DFT results

compound, system, method, remark, net growth per cycle (GPC) of Rh at 100 °C [atoms/nm²], net growth per cycle (GPC) of Rh at 200 °C [atoms/nm²], net growth per cycle (GPC) of Rh at 300 °C [atoms/nm²]
"thermal ALD Rh on Rh(111), pulse sequence Rh(C5H5)(CO)2 → H2O", "doses: 10 Pa for 2 s then 100 Pa for 10 s, with 5 s purges", a mean-field microkinetic model on RPBE//rev-vdW-DF2 (worse than guessing on published processes), "this model missed its lab check; the model has no sink for the precursor's carbon, so any that stays limits growth; no growth of Rh, with solid C favoured; that may be false, as this functional puts deposition too far uphill", 0.00, 0.00, 0.042